First-principles data

YGaAl2 (space group P4/mmm) / PBEsol (remark: doubtful) / average Fermi velocity 6.718 10⁵ m/s
WMoPt2 (space group Pmmm), on the lattice of WMoRh2 / PBEsol (remark: doubtful) / average Fermi velocity 3.474 10⁵ m/s
CaZrPd2 (space group P4/mmm) / optB88-vdW (remark: doubtful) / average Fermi velocity 4.246 10⁵ m/s
BaGeSi (space group P-6m2) / r2SCAN (remark: doubtful) / average Fermi velocity 5.033 10⁵ m/s
TaPd2 (space group Immm) / optPBE-vdW / average Fermi velocity 5.085 10⁵ m/s
Zr2NiIn (space group P4/mmm) / PBEsol / average Fermi velocity 2.922 10⁵ m/s / G_Hill 36.86 GPa / Hill Young's modulus EH 100.3 GPa / elastic tensor component C11 161.7 GPa / elastic tensor component C12 89.33 GPa / elastic tensor component C13 104.2 GPa
Hf2TiRh (space group P4/mmm), lattice parameters set to Hf2ZrRh values / rSCAN (remark: doubtful) / average Fermi velocity 2.604 10⁵ m/s
Sc2RuNi (space group P4/mmm), under an applied pressure of 5 GPa / r2SCAN (remark: doubtful) / average Fermi velocity 4.160 10⁵ m/s
AuPd (space group Pmmn) / PBEsol (remark: doubtful) / average Fermi velocity 3.200 10⁵ m/s
MoCu2Al (space group P2/m), lattice parameters set to TiCu2Al values / HSE06 (remark: doubtful) / average Fermi velocity 4.283 10⁵ m/s
RuPtGa2 (space group P4/mmm) / MS1 (remark: doubtful) / average Fermi velocity 6.494 10⁵ m/s
W3Ti (space group Fm-3m), lattice parameters set to W3Mo values / HSE06 / average Fermi velocity 6.717 10⁵ m/s
La2InSi (space group P4/mmm), on the lattice of La2InGa / PBEsol (remark: doubtful) / average Fermi velocity 2.844 10⁵ m/s
L12 Pt3Ag (space group Pm-3m), -0.8% [001] uniaxial strain / LDA / average Fermi velocity 4.459 10⁵ m/s / strain-induced change in total energy 0.289 meV/atom / σ (uniaxial, tension positive) -0.906 GPa
cubic tungsten carbide / HSE06 (remark: doubtful) / average Fermi velocity 8.496 10⁵ m/s
CaLa2Ru (space group P4/mmm) / r2SCAN (remark: doubtful) / average Fermi velocity 2.569 10⁵ m/s
Sn2AsSe (space group R-3m), lattice parameters set to Sn2AsTe values / WC (remark: doubtful) / average Fermi velocity 6.274 10⁵ m/s
iron monosilicide (space group Pm-3m), +1% isotropic strain within the (001) plane / MVS (remark: doubtful) / average Fermi velocity 1.796 10⁵ m/s
AuSnBi (space group F-43m) / r2SCAN / average Fermi velocity 7.416 10⁵ m/s
zirconium monosulfide (space group P4/nmm), -0.8% isotropic strain within the (110) plane / TM (remark: doubtful) / average Fermi velocity 4.755 10⁵ m/s
La2CuSi (space group Pmmm) / HSE06 (remark: doubtful) / average Fermi velocity 4.507 10⁵ m/s
ScZrRuCu (space group F-43m) / sX-LDA (remark: doubtful) / average Fermi velocity 5.269 10⁵ m/s
MgSc2Ir (space group P4/mmm) / LDA (remark: doubtful) / average Fermi velocity 3.734 10⁵ m/s
ordered AuCd0.5Zn0.5 (space group P4/mmm) / HSE06 (remark: doubtful) / average Fermi velocity 13.47 10⁵ m/s
beta-ZrSi (space group Cmcm) / optB88-vdW (remark: doubtful) / average Fermi velocity 4.718 10⁵ m/s
ordered Sr0.5Ca0.5Ag (space group P4/mmm) / optB88-vdW (remark: doubtful: the k-mesh, or the interpolation on it, may be too coarse) / average Fermi velocity 5.098 10⁵ m/s
CaPtLi2 (space group P4/mmm), on the lattice of CaPtAu2 / optPBE-vdW (remark: doubtful) / average Fermi velocity 4.997 10⁵ m/s
NbMo3 (space group P4/mmm) / TM (remark: doubtful) / average Fermi velocity 6.690 10⁵ m/s
trigonal barium disilicide, under an applied pressure of 4 GPa / LDA / average Fermi velocity 5.861 10⁵ m/s
PtPd2Cd (space group P4/mmm) / r2SCAN (remark: doubtful) / average Fermi velocity 3.746 10⁵ m/s
LaNi2Si (space group R-3m) / rev-vdW-DF2 / average Fermi velocity 4.230 10⁵ m/s
In2AuAg (space group Fm-3m), lattice parameters set to Mg2AuAg values / r2SCAN (remark: doubtful) / average Fermi velocity 10.94 10⁵ m/s